At the vdW-DF2 level, Co2PdNi (No. 187) shows a theoretical electronic band gap of 0.00 eV.

At the HSE06 hybrid DFT level, CsRbVF2Br4 (No. 119) shows a theoretical electronic band gap of 2.58 eV.